crystal & case & functional & remark & average ICOHP(Br–Zn) (added Br bound to 1 Zn, one or more of which sit over 0.6 Å above it) [eV] & bond order (ICOBI) averaged over the bonds from added Br to its Zn neighbours (1 bonded, one or more over 0.6 Å higher than the Br) \\
\hline
initially clean wurtzite ZnO(10-10) surface after adsorption of 8.9 HBr molecules per nm² & surface area of 1.34 nm² per cell & r²SCAN+rVV10 & a rebuilt layer, which a real surface needn't reach; from a provisional projection & -1.94 & 0.34 \\